DFT results

Task: estimate the r²SCAN result for Sc2NbZn [P4/mmm] (remark: metallic, and in good metals electrons carry most of the heat).
Answer: B/G ratio 1.97, longitudinal speed of sound 5.37 km/s, speed of sound (transverse waves) 2.95 km/s, Debye velocity 3.29 km/s, θD 364 K and minimum phonon thermal conductivity 0.87 W/mK

Task: estimate the r²SCAN result for Zr3PdN [Cmcm].
Answer: enthalpy of formation -1.15 eV/atom

Task: estimate the r²SCAN result for HfZr4Zn [P4/mmm].
Answer: shear modulus 29.4 GPa, E 79.9 GPa, Poisson's ratio ν 0.36, mass per unit volume 7.79 g/cc, bulk modulus under hydrostatic loading 91.4 GPa and universal elastic anisotropy index 5.8

Q: What does r²SCAN give for Rb4Hg3F10 [I4/mmm]?
A: The Hg–F nearest-neighbor distance is 2.24 angstrom and the Rb–F nearest-neighbor distance is 2.70 angstrom.